formula  space group  method  result
lanthanum platinum gallium silicide (LaPtGaSi)  Cmcm  r²SCAN  average La Bader charge 1.57 e; average Pt Bader charge -1.86 e; average Ga Bader charge -0.51 e; average Si Bader charge 0.81 e
HfTi2Pd2  I4/mmm  r²SCAN  absorptive part of the interband relative permittivity at 0.5 eV 87; absorptive part of the interband relative permittivity at 0.75 eV 60; absorptive part of the interband relative permittivity at 1 eV 42; absorptive part of the interband relative permittivity at 1.25 eV 32; absorptive part of the interband relative permittivity at 1.5 eV 32; absorptive part of the interband relative permittivity at 2 eV 24
intermetallic Pt$_{2}$AgZn$_{2}$  P4/mbm  r²SCAN  Pt 5d PDOS at E$_{F}$ (states/eV/Pt atom) 0.17; Ag 4d PDOS at E$_{F}$ (states/eV/Ag atom) 0.032; Zn 3d PDOS at E$_{F}$ (states/eV/Zn atom) 0.009
tantalum ruthenium aluminum carbide (Ta$_{3}$RuAl$_{2}$C)  Fd-3m  r²SCAN  R at λ = 450 nm 52 %; R at λ = 550 nm 54 %; R at λ = 633 nm 53 %; R at λ = 650 nm 54 %
SrMgPdGa  R3m  r²SCAN  bulk modulus K 46 GPa
radium lead chloride (RaPbCl$_{4}$)  P4/mmm  r2SCAN+rVV10  E$_{form}$ -2.17 eV atom⁻¹
Pt6Ga8Ge  R-3  r²SCAN  4s-projected electron count per Ge site in the occupied bands 1.5; occupied Ge 4s band center relative to the Fermi level -9.14 eV; 4p-projected electron count per Ge site in the occupied bands 2.6; occupied Ge 4p band center relative to the Fermi level -4.87 eV
cesium barium iron chloride (CsBaFe$_{2}$Cl$_{8}$)  C2/m  r2SCAN+U+rVV10  E$_{form}$ -1.71 eV atom⁻¹